the fourth transition state in the aqueous cleavage of the Ge-O bond of Ge(OH)-OGeOH (a cluster model of GeO) by F⁻, 3 further explicit waters, etchant at 1 mol/L, associative path; at this point: Ge-F forms and Ge-O breaks by B3LYP-D4/C-PCM → germanium–oxygen separation along the bond to the leaving group 2.245 Å, magnitude of the imaginary vibrational frequency 62 cm^-1, Ge···F distance for the bond being formed 2.824 Å, ∠(incoming group···central atom–leaving group) 167 °
the sixth transition state in the aqueous cleavage of the Ge-O bond of GeF3-OSi(OH)3 (a cluster model of a silicate of Ge) by H3PO4, 3 further explicit waters, etchant at 1 mol/L, associative path; at this point: Ge-O breaks by B3LYP-D4/C-PCM → germanium–oxygen separation along the bond to the leaving group 3.305 Å, magnitude of the imaginary vibrational frequency 45 cm^-1
the third transition state in the aqueous cleavage of the Ge-O bond of Ge(OH)3-OSiH3 (a cluster model of SiGe's oxide) by water, 2 further explicit waters, in pure water, associative path; at this point: 2 H transfers by B3LYP-D4/C-PCM → germanium–oxygen separation along the bond to the leaving group 1.928 Å, magnitude of the imaginary vibrational frequency 552 cm^-1
the third transition state in the aqueous cleavage of the Ge-O bond of Ge(OH)3-OSiH3 (a cluster model of SiGe's oxide) by H3PO4, 2 further explicit waters, etchant at 1 mol/L, associative path; at this point: Ge-O breaks by B3LYP-D4/C-PCM → germanium–oxygen separation along the bond to the leaving group 2.431 Å, magnitude of the imaginary vibrational frequency 68 cm^-1
intermediate in the aqueous HF/H$_3$O⁺ etching of SiGe, modelled as Ge-O bond cleavage in the Ge(SiH$_3$)$_3$-OH cluster, 3 further explicit waters, etchant at 1 mol/L, its parts already together, associative path; at this point: adduct by B3LYP-D4/C-PCM → germanium–oxygen separation along the bond to the leaving group 2.481 Å, new Ge–F bond length 1.953 Å, entering group–reaction centre–leaving group bond angle 179 °
NiSi (Pnma), Ge-O pair (Ge on Si's site and O off-centre on a vacant Ni site), MnP type structure, 96-site supercell by DFT (r2SCAN) → d(Ge–O) in the lowest-energy structure found 2.95 Å
second activated complex formed as HCl splits the germanium–oxygen bond of Ge(OH)-OGeOH (a cluster mimicking GeO) in aqueous solution, 3 further explicit waters, etchant at 1 mol/L, its parts already together, associative path; at this point: H transfer by B3LYP-D4/C-PCM → germanium–oxygen separation along the bond to the leaving group 1.831 Å, magnitude of the imaginary vibrational frequency 614 cm^-1
intermediate in the aqueous HF/H$_3$O⁺ etching of GeO$_2$, modelled as Ge-O bond cleavage in the Ge(OGeH$_3$)$_2$(OH)-OGeH$_3$ cluster, 3 further explicit waters, etchant at 1 mol/L, its parts already together, associative path; at this point: adduct by B3LYP-D4/C-PCM → germanium–oxygen separation along the bond to the leaving group 1.963 Å, new Ge–F bond length 1.880 Å, entering group–reaction centre–leaving group bond angle 178 °
TS3 (Ge(OH)$_3$-OGe(OH)$_3$ + H$_3$PO$_4$, Ge–O cleavage path, GeO$_2$ cluster model, aq.), 4 further explicit waters, etchant at 1 mol/L, associative path; at this point: Ge-O breaks by B3LYP-D4/C-PCM → germanium–oxygen separation along the bond to the leaving group 2.610 Å, magnitude of the imaginary vibrational frequency 42 cm^-1